According to MACE-MPA-0 (machine-learned potential), antiperovskite Fe2Ni2N in P4/mmm has a K0 of 179 GPa.
According to PET-MAD-S 1.6+D3(BJ) (machine-learned potential), CuPt-ordered GaInAs2 in R3m has a K0 of 60 GPa.
Experiment gives Se (phase not stated) a bulk modulus of 9.1 GPa (measurement temperature between 1 and 300 K). At the GGA-PBE level, selenium in P3121 (remark: doubtful: it relaxed to a cell whose proportions differ from the given one's by over 8%) shows a K0 of 19 GPa.
According to MACE-MPA-0+D3(BJ) (machine-learned potential), Zn4Mg3O7 in Imm2 has a K0 of 132 GPa.
Measurements on CdSe (Fm-3m) find a bulk modulus of 74 GPa (6-coordinate, high-pressure phase). According to MACE-MPA-0 (machine-learned potential), CdSe in Fm-3m has a K0 of 57 GPa.
At the MACE-MPA-0 (machine-learned potential) level, Sn2SrPbO6 in Fm-3m shows a K0 of 133 GPa.
At the MACE-MPA-0 (machine-learned potential) level, Ca6SiGeN2 in Fm-3m shows a K0 of 46 GPa.
Experiment gives RbI (CsCl structure, Pm-3m) a bulk modulus of 10.1 GPa (high-pressure phase, equation-of-state fit extrapolated to zero pressure, high-pressure X-ray diffraction). At the GGA-PBE level, CsCl-type rubidium iodide in Pm-3m (at 1 GPa) shows a K0 of 16 GPa.
In the lab, C (diamond, Fd-3m) shows a bulk modulus of 442 GPa (isothermal). According to GGA-PBEsol, C in R-3 has a K0 of 387 GPa.
At the GGA-PBEsol level, AlCuAg in Imm2 shows a K0 of 129 GPa.
At the GGA-PBE level, In3Li in Pm-3m shows a K0 of 33 GPa.
At the MACE-MPA-0 (machine-learned potential) level, VTi in I41/amd shows a K0 of 101 GPa.
In the lab, Ti (hcp, P63/mmc) shows a bulk modulus of 106 GPa. At the GGA-PBE level, face-centered cubic titanium shows a K0 of 108 GPa.
At the PET-OMat-S (machine-learned potential) level, Al4NiRu in R-3m shows a K0 of 114 GPa.
According to PET-OMat-S (machine-learned potential), AlSc2N3 in C2/m has a K0 of 209 GPa.
At the GGA-PBEsol level, GaYInScN4 in P2/m shows a K0 of 174 GPa.